r²SCAN predicts that v_O-v_O in rhombohedral LaAlO3 (R-3c, rhombohedral) (most stable configuration of each charge state) (remark: a doubtful electronic state; its two charges lie on unlike sites or axes; not checked against measurements) has a charge-state transition level (2+/1+) referenced to the VBM of 2.94 eV.

dielectric-dependent range-separated hybrid r2SCAN predicts that Mo on an outer site of N in free-standing monolayer MoSi2N4 (remark: such values missed their lab check) has a charge-state transition level (0/1-) referenced to the VBM of 2.56 eV, a charge-state transition level (0/1-) under the CBM of 0.28 eV and an ε(0/-1) − E_vac of -3.46 eV.

r2SCAN+rVV10 gives S-substitutional B in freestanding ML 2H-MoS2 (remark: such values missed their lab check) a charge-state transition level (1+/0) referenced to the VBM of -0.22 eV, a charge-state transition level (1+/0) under the CBM of 1.99 eV, an ε(+1/0) − E_vac of -6.38 eV, a charge-state transition level (0/1-) referenced to the VBM of 0.72 eV, a charge-state transition level (0/1-) under the CBM of 1.05 eV and an ε(0/-1) − E_vac of -5.44 eV.

r2SCAN with HSE06 band edges gives Se_O in ZnInGaO4 (R3m, rhombohedral) (Wyckoff 3a site, coordinated by 1 Ga and 3 Zn, mean neighbour distance 1.98 Å) (remark: a lower state may be missing; the host's gap may be too narrow) a charge-state transition level (2+/1+) referenced to the VBM of 0.95 eV, a charge-state transition level (2+/1+) under the CBM of 2.08 eV, a charge-state transition level (1+/0) referenced to the VBM of 1.21 eV and a charge-state transition level (1+/0) under the CBM of 1.82 eV.